Computed values

reduced-density amorphous InGaZnO4 (ρ = 5.24 g cm⁻³), In atom (neighbours O at 2.05, 2.09, 2.13 and 2.29 Å; nearest metal Zn at 3.07 Å; 3.71 Å from the defect) with the most spin in its sphere at an O vacancy holding one H (charge 0; as H on metal; the missing O was bonded to 1 In, 1 Ga and 1 Zn; nearest metals Zn at 1.9 Å, In at 2.3 Å, Ga at 3.2 Å, In at 3.7 Å and In at 3.8 Å) by HSE06 on r2SCAN geometries (remark: not checked against measurements; a learned potential made the glass; it may ionize in a larger cell; this method's Ga and In couplings were 30 to 70% too small in two measured radicals; the isotropic part lacks core polarization; this form is never the stable one in HSE06) => isotropic ¹¹⁵In hyperfine coupling 3530 MHz, principal ¹¹⁵In hyperfine value (smallest in size) 3500 MHz, principal ¹¹⁵In hyperfine value (middle in size) 3503 MHz, principal ¹¹⁵In hyperfine value (largest in size) 3588 MHz